- clean Cu(111) surface, reaction AlHMe2 → AlMe2* + H* (AlHMe2 = hydridodimethylaluminium) at a full inhibitor layer of butanethiol (bound by BuSH → C4H9S* + ½ H2; 6.1 per nm²), less one molecule per cell,, 1.48 nm² surface unit cell: optB88-vdW//r²SCAN+rVV10 (remark: not checked against measurements) transition-state energy referenced to the reactants at infinite separation -1.14 eV, barrier height measured from the adsorbed state 0.27 eV, ΔE_rxn (separated reactants → adsorbed products) -1.41 eV
- amorphous HfO2 with 6.7 OH per 100 Å² of surface, reaction OH* + OctSH → C8H17S* + H2O (OctSH = 1-octanethiol), 2.39 nm² supercell, gas pressure 10 Pa: transition-state theory on rev-vdW-DF2//r²SCAN+rVV10 (remark: this method missed its lab check on sticking probabilities; a lower path may exist; one patch of a glass that a learned potential made) log10 of the net turnover frequency in s⁻¹ at 150 °C, neglecting competing reactions 0.8, log10 of the net turnover frequency in s⁻¹ at 250 °C, neglecting competing reactions 0.8, log10 of the net turnover frequency in s⁻¹ at 350 °C, neglecting competing reactions 0.8, log10 of the net turnover frequency in s⁻¹ at 450 °C, neglecting competing reactions 0.7
- amorphous SiO2 with 4.1 OH per 100 Å² of surface, hydridodimethylaluminium adsorbed on a full inhibitor layer of (dimethylamino)trimethylsilane (bound by SiMe3(NMe2) + H* → SiC3H9* + C2H7N; 2.8 per nm²), 1.45 nm² supercell, gas pressure 10 Pa: transition-state theory on optB88-vdW//r²SCAN+rVV10 (remark: not checked against measurements; one patch of a glass that a learned potential made; the slab has a lower form; with estimated vibrations) log10 of the equilibrium site occupancy (fraction of sites) by the intact molecule at 250 °C, neglecting reactions -7.9
- clean Ru(10-10) surface, reaction Hf(NMe2)4 → C8H23HfN4* + H* (by C-H scission; Hf(NMe2)4 = tetrakis(dimethylamido)hafnium) at a full inhibitor layer of (dimethylamino)trimethylsilane (bound by SiMe3(NMe2) → SiC5H14N* + ½ H2; 2.2 per nm²), 0.92 nm² surface unit cell: r²SCAN+rVV10 (remark: not checked against measurements; its electronic state is in doubt; r2SCAN+rVV10's magnetism here may be an artefact) transition-state energy referenced to the reactants at infinite separation -0.32 eV, increase in TS energy caused by the inhibitor, relative to the uninhibited surface, each at its best site 4.03 eV
- clean (100) surface of TiN, reaction C4H11O3Si* + H2 → Si(nBu)(OH)3 + H* at a full inhibitor layer of butyltrihydroxysilane (bound by Si(nBu)(OH)3 → SiC4H11O3* + ½ H2; 5.6 per nm²), 1.78 nm² surface unit cell: r²SCAN+rVV10 (remark: this method missed its lab check on layers' densities and losses) ΔE_rxn (separated reactants → adsorbed products) 2.44 eV, ΔE, separated reactants → separated products 3.18 eV, desorption energy of the gaseous by-product 0.73 eV
- bare W(110), reaction SiH3(NSi2H6) → SiH3* + NSi2H6* at a full inhibitor layer of aniline (bound by aniline → C6H6N* + ½ H2; 2.7 per nm²), 1.48 nm² cell, gas at 10 Pa: transition-state theory on r²SCAN+rVV10 (remark: not checked against measurements; an unconfirmed saddle; other bonds change too; the true top may be higher; with estimated vibrations) log10(k_rev/s⁻¹) at 250 °C 9.0, log10 of the gross forward rate per site in s⁻¹ at 250 °C, not corrected for the reverse reaction 4.3